ordered Cd0.5Zn0.5SiS3 [No. 146], +2.25% shear strain between [11-20] and [1-100] / PBEsol / hole mass (harmonic mean over directions): 0.603 m_e / energy relative to the unstrained cell: 1.366 meV/atom / shear stress: 1.060 GPa
ZnLa2P2Te [P-6m2], +0.75% biaxial strain in the (0001) plane / PBE / strain normal to the (0001) plane: -0.617 %
ordered Sn0.25Ge0.75Se [No. 6] / vdW-DF-cx / energy relative to the Cm order: -0.091 meV/atom
FePt6Zn5B3 [No. 63] / PBE / lattice constant a: 2.742 Å / lattice constant b: 27.87 Å / lattice constant c: 10.60 Å
ordered Sn0.5Ge0.5 [No. 186] / PBE / volume: 29.9 Å³/atom
ordered Si0.5Ge0.5NF [No. 65], at 3 GPa / PBE+D3(BJ) / lattice constant a: 5.820 Å / lattice constant b: 7.195 Å / lattice constant c: 2.836 Å / density: 4.662 g/cm³ / mean distance to the nearest neighbour: 1.870 Å / longest distance from N to its first shell of neighbours: 1.812 Å
ordered ZnS0.25Se0.75 [No. 160] / HSEsol / computed band gap: 2.41 eV
Mg2ZnO3 [P-3m1] / PBE / lattice constant a: 3.028 Å / lattice constant c: 7.395 Å / density: 4.580 g/cm³ / mean distance to the nearest neighbour: 2.128 Å / shortest distance from Zn to its first shell of neighbours: 2.167 Å / longest distance from Zn to its first shell of neighbours: 2.167 Å
CoNi2Pt [P2/m] / SevenNet-l3i5 (machine-learned potential) (remark: without LO-TO splitting) / highest zone-center phonon frequency: 291 cm-1
NbW2 [No. 69] / LAK / density of states within about 0.2 eV of the Fermi level: 0.410 states/eV per atom / mean Fermi velocity: 8.203 10⁵ m/s
ScSbSe2Te, sheet / PBEsol (remark: doubtful) / ionization energy: 5.97 eV
monoclinic gallium oxide, +1.5% biaxial strain in the (001) plane / PBE0@PBE / computed band gap: 4.50 eV; vs measured: unstrained Ga2O3 (β, C2/m): band gap = 4.6 eV